1. clean (0001) surface of ruthenium, reaction Ru(EtCp)(dmpd) → C14H19Ru* + H* (by C-H scission; Ru(EtCp)(dmpd) = (2,4-dimethylpentadienyl)(ethylcyclopentadienyl)ruthenium) at a full inhibitor layer of ethanol (bound by EtOH → C2H5O* + ½ H2; 5.7 per nm²), less one molecule per cell,, 1.57 nm² cell: r²SCAN+rVV10 (remark: the inhibitors move aside, over an unknown barrier) reacting C-H distance at the transition state 1.53 Å, reacting H-Ru distance at the transition state 1.68 Å, reacting C-Ru distance at the transition state 2.31 Å
2. clean (0001) surface of cobalt, reaction CoCp2 → C10H9Co* + H* (by C-H scission; CoCp2 = bis(cyclopentadienyl)cobalt) at a full inhibitor layer of butanethiol (bound by BuSH → C4H9S* + ½ H2; 6.1 per nm²), less one molecule per cell,, 1.47 nm² cell: r²SCAN+rVV10 (remark: an unconfirmed saddle) reacting C-H distance at the transition state 1.67 Å, reacting H-Co distance at the transition state 1.54 Å, reacting C-Co distance at the transition state 1.89 Å
3. clean (110) surface of tungsten, reaction MoO2(acac)2 → C10H13MoO6* + H* (by C-H scission; MoO2(acac)2 = bis(acetylacetonato)dioxomolybdenum) at a full inhibitor layer of acetylacetone (enol) (bound by Hacac → C5H7O2* + ½ H2; 2.7 per nm²), 1.48 nm² cell: r²SCAN+rVV10 reacting C-H distance at the transition state 1.62 Å, reacting H-W distance at the transition state 1.87 Å, reacting C-W distance at the transition state 2.52 Å
4. clean (111) surface of copper, reaction Ru(EtCp)2 → C14H17Ru* + H* (by C-H scission; Ru(EtCp)2 = bis(ethylcyclopentadienyl)ruthenium) at a full inhibitor layer of thiophene (bound by thiophene → C4H3S* + ½ H2; 4.7 per nm²), less one molecule per cell,, 1.48 nm² cell: r²SCAN+rVV10 reacting C-H distance at the transition state 1.72 Å, reacting H-Cu distance at the transition state 1.59 Å, reacting C-Cu distance at the transition state 2.22 Å